Simulation summary

EuCd2As2 (P-3m1)
functional: the free ion's multiplets
effective paramagnetic moment μ_eff of the isolated f-electron ion at room temperature: 7.9 Bohr magnetons

YNpMg2Ni8 (R3m)
functional: the free ion's multiplets
effective paramagnetic moment μ_eff of the isolated f-electron ion at room temperature: 3.8 Bohr magnetons